Simulation summary

r²SCAN+SOC + Boltzmann transport with a constant mean free path gives Be₅Zr (space group No. 191) (r2SCAN-optimized geometry) (remark: the same calculation in r2SCAN missed its lab check) a Hall carrier density at 295 K from the absolute value of the average Hall coefficient of 0.853 ×10²² cm⁻³ and a carrier Hall mobility normalised to a mean free path of 1 nm at 295 K of 3.74 cm² V⁻¹ s⁻¹.